First-principles data

r²SCAN run on rhombohedral ScIn(BO3)2 [R-3], (10-14) surface, top layer 2 O, then ScInB2O2 finished: displacement of surface oxygen atoms away from the middle of the slab = -0.04 Å
r²SCAN run on CaCo2As2 [I4/mmm], (101) surface, ending in As over Co finished: displacement of surface arsenic atoms away from the middle of the slab = 0.08 Å
r²SCAN run on hexagonal KAs4O6(N3) [P6/mmm], (10-10) surface, top layer a half layer of O, then 2 As finished: displacement of surface oxygen atoms away from the middle of the slab = -0.47 Å
r2SCAN+U run on MgMo2O5 [Cmcm], (110) surface, ending in 2 O over O finished: displacement of surface oxygen atoms away from the middle of the slab = -0.14 Å
r2SCAN+rVV10 run on monoclinic Ba3SnP3 (barium tin phosphide) [P21/c], (100) surface, top layer a half layer of Ba, then P finished: displacement of surface barium atoms away from the middle of the slab = -0.29 Å
r2SCAN+rVV10 run on monoclinic Cu2CdGeTe2Se2 [C2], (100) surface, top layer a half layer of Cu, then TeSe finished: displacement of surface copper atoms away from the middle of the slab = -1.19 Å
r²SCAN run on BiCuO3 [Pnma], (001) surface, ending in Bi (out of Bi2Cu2) over 2 O, O, BiCu2 (out of Bi2Cu2) and O finished: displacement of surface bismuth atoms away from the middle of the slab = -0.25 Å
r²SCAN run on BaSr5O6 [C2/m], (111) surface, ending in Sr2O2 over BaSrO2 finished: displacement of surface oxygen atoms away from the middle of the slab = -0.18 Å, displacement of surface strontium atoms away from the middle of the slab = -0.14 Å
r²SCAN run on orthorhombic UReC2 (uranium rhenium carbide) [Pnma], (100) surface, top layer URe, then C finished: displacement of surface uranium atoms away from the middle of the slab = -0.04 Å, displacement of surface rhenium atoms away from the middle of the slab = -0.33 Å
r²SCAN run on monoclinic intermetallic Fe3Ir8 [C2/m], (010) surface, top layer Fe3Ir8, then Fe3Ir8 finished: displacement of surface iridium atoms away from the middle of the slab = -0.09 Å, displacement of surface iron atoms away from the middle of the slab = -0.03 Å
r2SCAN+rVV10 run on fibrous red phosphorus, (001) surface, top layer P, then 3 P finished: displacement of surface phosphorus atoms away from the middle of the slab = 0.04 Å
r²SCAN run on Hf3InB [Pm-3m], (110) surface, ending in half a plane of Hf over HfInB finished: displacement of surface hafnium atoms away from the middle of the slab = -0.39 Å
r²SCAN run on orthorhombic Na2CdCl4 (sodium cadmium chloride) [Pbam], (111) surface, top layer Cl, then Cl and Na finished: displacement of surface chlorine atoms away from the middle of the slab = 0.05 Å
r²SCAN run on CaLaBiFeO6 [Pc], (010) surface, ending in O over O and CaO finished: displacement of surface oxygen atoms away from the middle of the slab = -0.35 Å
r²SCAN run on Rb2Mo3O9(SeO3) [P63], (10-10) surface, ending in O (out of MoO4) over half a plane of Se, O, MoO3 (out of MoO4) and MoO2 finished: displacement of surface oxygen atoms away from the middle of the slab = -0.09 Å
r2SCAN+U run on kotoite-type cobalt orthoborate, (001) surface, top layer Co, then 2 O finished: displacement of surface cobalt atoms away from the middle of the slab = -0.29 Å
r²SCAN run on orthorhombic TmRuGe (thulium ruthenium germanide) [Pnma], (001) surface, top layer Tm, then Ge finished: displacement of surface thulium atoms away from the middle of the slab = -0.18 Å
r2SCAN+U run on monoclinic Ca3Co2O6 (calcium cobalt oxide) [C2/c], (11-1) surface, top layer 2 Ca, then 2 O finished: displacement of surface calcium atoms away from the middle of the slab = -0.23 Å
r2SCAN+rVV10 run on orthorhombic CsCuS4 (cesium copper sulfide) [P212121], (011) surface, top layer Cs, then S finished: displacement of surface cesium atoms away from the middle of the slab = -0.36 Å
r²SCAN run on orthorhombic Tm2ReB6 (thulium rhenium boride) [Pbam], (100) surface, top layer B, then a half layer of B and Tm finished: displacement of surface boron atoms away from the middle of the slab = -0.31 Å
r2SCAN+U run on triclinic NiVO3 (nickel vanadium oxide) [P-1], (001) surface, top layer Ni, then 3 O finished: displacement of surface nickel atoms away from the middle of the slab = -0.48 Å
r²SCAN run on tetragonal indium sulfide, (110) surface, top layer a half layer of In, then In3S6 finished: displacement of surface indium atoms away from the middle of the slab = -1.37 Å
r2SCAN+rVV10 run on monoclinic RbInS2 (rubidium indium sulfide) [C2/c], (110) surface, top layer In, then 2 S and S finished: displacement of surface indium atoms away from the middle of the slab = -0.45 Å
r²SCAN run on rock-salt InSe [Fm-3m], (100) surface, ending in InSe over InSe finished: displacement of surface indium atoms away from the middle of the slab = 0.00 Å, displacement of surface selenium atoms away from the middle of the slab = 0.10 Å
r²SCAN run on monoclinic BaLaBS4 [P21/m], (10-1) surface, top layer La, then 2 S finished: displacement of surface lanthanum atoms away from the middle of the slab = -0.30 Å
r2SCAN+U run on cubic nickel orthotitanate [Fd-3m], (100) surface, top layer a half layer of Ni2O4, then Ti finished: displacement of surface nickel atoms away from the middle of the slab = -0.15 Å, displacement of surface oxygen atoms away from the middle of the slab = 0.10 Å
r²SCAN run on rhombohedral Ti2CN [R-3m], (0001) surface, top layer a half layer of N, then Ti finished: displacement of surface nitrogen atoms away from the middle of the slab = -0.27 Å
r2SCAN+rVV10 run on MgHg2Te3 [Cmc21], (100) surface, ending in HgTe over MgTe finished: displacement of surface tellurium atoms away from the middle of the slab = 0.19 Å, displacement of surface mercury atoms away from the middle of the slab = -0.62 Å
r²SCAN run on maricite-type AgMgVO4, (100) surface, top layer O, then V, Ag and 3 O finished: displacement of surface oxygen atoms away from the middle of the slab = -0.15 Å
r2SCAN+rVV10 run on orthorhombic platinum diselenide [Pbca], (001) surface, top layer Se, then Pt finished: displacement of surface selenium atoms away from the middle of the slab = 0.00 Å
r²SCAN run on tetragonal ScGeSe [P4/nmm], (102) surface, top layer Sc, then Ge finished: displacement of surface scandium atoms away from the middle of the slab = -0.50 Å
r²SCAN run on rhombohedral PdZrF6 (palladium zirconium fluoride) [R-3], (01-12) surface, top layer F, then 2 F finished: displacement of surface fluorine atoms away from the middle of the slab = -0.08 Å